| compound | space group | system | theory | remark | result |
|---|---|---|---|---|---|
| intermetallic LaPd2ZnHg | F222, #22 | - | PBEsol | - | compression modulus 96 GPa |
| radium cadmium phosphide (RaCd2P2) | I4/mmm, #139 | neutral vacancy on the P sublattice, 25-site supercell | PBEsol | doubtful | total spin moment m_s of the cell 0.002 μ_B; max. atomic spin moment m_s 0.000 μ_B |
| cesium potassium antimonide (CsKSb3) | Fmmm, #69 | Sr on the K site, 1 of 6 replaced | HSE06 | doubtful: it includes the strain energy of another functional's geometry | ΔE_sub -0.7 eV |
| strontium aluminum hydride (SrAl2H2) | - | thin (11-20)-oriented layer, ~14 Å thick | v2-sregTM | - | work function Φ 3.9 eV |
| A15 V3Ir | - | Sb on the Ir site, 1 of 8 replaced | PET-OMat-S (machine-learned potential) | - | ΔE_sub 1.6 eV |
| iron germanide (Fe5Ge3) | P6_3/mcm, #193 | Al on the Fe site (8-fold site), 1 of 20 replaced | PET-OMat-S (machine-learned potential) | - | ΔE_sub 0.9 eV |
| titanium vanadium carbide (Ti2VC3) | I4/mmm, #139 | - | r²SCAN | - | average volume per atom 10 A^3/atom |
| titanium copper telluride (Ti6CuTe2) | P-62m, #189 | (10-10) facet, film 18.3 angstroms in thickness | PET-MAD-S 1.6 (machine-learned potential) | - | surface energy σ 1.4 J/m2 |
| ordered PbS0.5Se0.25Te0.25 | C2, #5 | neutral interstitial Pb, vs. pure elements, 32 atoms/cell | r2SCAN+rVV10 | - | E_form 2.1 eV |
| Al4Zr2TiO12 | R-3 | - | PBEsol | - | formation enthalpy -3.1 eV atom⁻¹ |
| Cs2AgAuCl4F2 | Fmmm, #69 | - | HSE06 | - | formation enthalpy -1.4 eV atom⁻¹ |
| CuAsF5 | C2/c, #15 | two-dimensional (2D) nanosheet, 2-layer | rVV10 | not the ground state | CBM depth below vacuum 7.6 eV |
| LaOs2GaCuC | P4mm, #99 | - | HSEsol+SOC | - | near-Fermi-level density of states (DOS, window half-width ≈ 0.4 eV) 0.340 states/eV per atom |
| cesium sodium thallium fluoride (Cs2NaTlF6) | Fm-3m, #225 | neutral vacancy on the Cs sublattice, 40-site supercell | r2SCAN+D3(BJ)-ATM | - | calculated largest eigenvalue gap in the neighborhood of the Fermi level 4.428 eV; calculated E_LUMO − E_HOMO 0.000 eV |
| Co3Si | P63/mmc | Ni substituting for Co, 1 in 18 | HSE06 | doubtful: the cell isn't fully relaxed | near-Fermi-level density of states (DOS, window half-width ≈ 0.4 eV) 0.470 states/eV per atom |
| (110) intermetallic SrMg4 surface | I4/m, #87 | film 20.3 angstroms in thickness | r²SCAN | - | mean nearest-neighbour distance 3.063 Å; height difference between the highest and lowest nuclei in the film 18.80 Å; minimum atomic pair distance r_min 2.895 Å |
| ZrSn2S3Se3 | P3m1 | P substituting for S (site 3 of 3), 1 in 12 | HSE06+D3(BJ) | - | calculated E_LUMO − E_HOMO 0.315 eV; total spin moment m_s of the cell 1 μ_B; max. atomic spin moment m_s 0.441 μ_B |
| HgZnSe2 | Pna21 | (100) surface, 3.6 Å film | HLE16 | - | CBM depth below vacuum 4.9 eV |
| titanium gold carbide (Ti2Au2C) | R-3m, #166 | (10-11) facet, film 7.9 angstroms in thickness | HSE06 | - | calculated band gap 0.0 eV |
| distrontium cuprate (Sr2CuO3) | Immm, #71 | - | AM05 | - | near-Fermi-level density of states (DOS, window half-width ≈ 0.4 eV) 0.128 states/eV per atom |
| intermetallic Co2PtNi3Al6 | - | thin (100)-oriented layer, ~12 Å thick ({102} of the parent tetragonal lattice) | PBEsol+DMFT | - | largest long-lived d-shell local moment in the paramagnetic state 0.305 μ_B; instantaneous d-shell moment (maximum over sites) 1.399 μ_B; quasiparticle mass enhancement 1/Z 1.383 |
| ordered SrCuInSe2.5S0.5 | Cm, #8 | - | r²SCAN | - | calculated band gap 0.5 eV |
| SnPt3S2Se6 | Pm, #6 | two-dimensional (2D) nanosheet, 1-layer-thick film | HSE06+D3 | doubtful | valence band maximum below the vacuum level 6.1 eV |
| ordered ScTa0.5Nb0.5Ge | - | thin (001)-oriented layer, around 15 angstroms thick, outermost scandium swapped out for hafnium | r²SCAN | - | work function Φ 3.0 eV |